Computed values

- cubic Fe [Fm-3m, cubic]: PW91 (remark: doubtful) electronic DOS in a window of about ±0.2 eV centered on the Fermi energy 1.612 states/eV per atom, average Fermi velocity 3.778 10⁵ m/s
- TaWAl6 [C2/m]: PBEsol electronic DOS in a window of about ±0.2 eV centered on the Fermi energy 0.400 states/eV per atom
- WTi2CrN4 [P-3m1], on the lattice of WMo2CrN4: revPBE electronic DOS in a window of about ±0.2 eV centered on the Fermi energy 0.499 states/eV per atom, degree of spin polarisation around E_F -25.33 %, maximum spin magnetic moment on a single atom 1.657 μB
- MnCoB2 [Pmn21]: PBEsol electronic DOS in a window of about ±0.2 eV centered on the Fermi energy 0.525 states/eV per atom, degree of spin polarisation around E_F -45.73 %, maximum spin magnetic moment on a single atom 1.613 μB
- monoclinic CoNiI4 [C2/m, monoclinic]: vdW-DF-C09 electronic DOS in a window of about ±0.2 eV centered on the Fermi energy 0.802 states/eV per atom, degree of spin polarisation around E_F 33.90 %, maximum spin magnetic moment on a single atom 1.133 μB
- tetragonal CSi3 [P-4m2, tetragonal]: SCAN electronic DOS in a window of about ±0.2 eV centered on the Fermi energy 0.073 states/eV per atom
- hexagonal MoRu [P-6m2, hexagonal], uniaxial [11-20] strain of +2%, laterally clamped: PBEsol electronic DOS in a window of about ±0.2 eV centered on the Fermi energy 0.948 states/eV per atom, average Fermi velocity 4.823 10⁵ m/s, total energy per atom referenced to zero strain 7.505 meV atom⁻¹, tension-positive uniaxial stress 8.312 GPa
- B11 TiCu, +1.5% axial strain in the [110] direction: r2SCAN electronic DOS in a window of about ±0.2 eV centered on the Fermi energy 0.573 states/eV per atom, average Fermi velocity 3.906 10⁵ m/s, total energy per atom referenced to zero strain 1.334 meV atom⁻¹, tension-positive uniaxial stress 2.890 GPa
- hexagonal ZrRuSi [P-62m, hexagonal], 12 GPa: PBE (remark: doubtful) electronic DOS in a window of about ±0.2 eV centered on the Fermi energy 0.424 states/eV per atom
- monoclinic NbW2CN2 [C2, monoclinic]: r2SCAN electronic DOS in a window of about ±0.2 eV centered on the Fermi energy 0.298 states/eV per atom
- orthorhombic Hf4C3N [Cmmm, orthorhombic], -1.5% axial strain in the [100] direction: PBEsol electronic DOS in a window of about ±0.2 eV centered on the Fermi energy 0.168 states/eV per atom, total energy per atom referenced to zero strain 4.117 meV atom⁻¹, tension-positive uniaxial stress -7.343 GPa
- ZrTiSi4 [F222], +1.6% biaxial strain in the (001) plane: LDA electronic DOS in a window of about ±0.2 eV centered on the Fermi energy 0.354 states/eV per atom, avg. in-plane stress (+ = tension) 4.864 GPa
- cubic MgPtAgGa [F-43m, cubic]: optB88-vdW electronic DOS in a window of about ±0.2 eV centered on the Fermi energy 0.335 states/eV per atom, average Fermi velocity 9.733 10⁵ m/s
- hexagonal NbMoSe2Te2 [P-6m2, hexagonal], 1.5 GPa: vdW-DF-cx (remark: doubtful: the average over energy may be far from the value at the Fermi level itself, and can even change the other way) electronic DOS in a window of about ±0.2 eV centered on the Fermi energy 0.799 states/eV per atom
- MoReSe4, two-dimensional (2D) nanosheet: revPBE electronic DOS in a window of about ±0.2 eV centered on the Fermi energy 0.422 states/eV per atom
- Zr3MoN4 [Cmmm]: LDA electronic DOS in a window of about ±0.2 eV centered on the Fermi energy 0.318 states/eV per atom